Calculated properties

Compound	Space group	Case	Theory	Remark	Result
Cd6S3Se2Te	Cm, monoclinic	-	DFT (LDA)	-	unit cell dimension a 15.59 angstrom; unit-cell parameter b 4.214 angstrom; cell parameter along the c axis 10.03 angstrom
Ta5VC6	C2/m	(100) surface, 19.8 Å film	DFT (LDA)	-	vacuum work function 4.0 eV
MoReS3Se	Pm, monoclinic	-	r²SCAN+rVV10	doubtful: it includes the strain energy of another functional's geometry	enthalpy of formation -0.7 eV per atom
spinel CdAl2O4	Fd-3m	-	HSE06@PBE	-	calculated electronic band gap 4.2 eV
TaNb2N3 (010) surface	Amm2, orthorhombic	7.3 Å thick film	MACE-MPA-0 (machine-learned potential)	-	surface energy per unit area 2.5 J/m2
Ga2AlNAs2	Imm2, orthorhombic	Sn_{Ga} center (next to 4 As), on 1 of 10 sublattice sites	DFT-PBEsol	-	substitution energy 1.1 eV
Zn3S2Se	Imm2	(100) surface, 3.8 Å film	DFT (LDA)	-	electron affinity (EA) 3.5 eV
GeAsSe	Pnna	sheet, 1 layer	SevenNet-0+D3(BJ) (machine-learned potential)	-	enthalpy of formation -0.1 eV per atom
hcp elemental cadmium (0001) surface	-	13.2 Å thick film	RPBE	-	electronic density of states near the Fermi level (within about 0.2 eV) 0.329 states/eV per atom
Ga3Al5Sb7As	P1, triclinic	-	PET-OMat-S+D3(BJ) (machine-learned potential)	-	V/N 28 Å^3/atom
Al2AsP	P3m1	(11-20) surface, 5.9 Å film	DFT (LDA)	-	IP 5.7 eV
BeZnO2 (110) surface	I-42d, tetragonal	6.1 Å thick film	DFT-PBE	-	mean nearest-neighbour distance 1.675 angstrom; z_max − z_min of the slab's atomic positions 4.900 angstrom; shortest interatomic distance 1.541 angstrom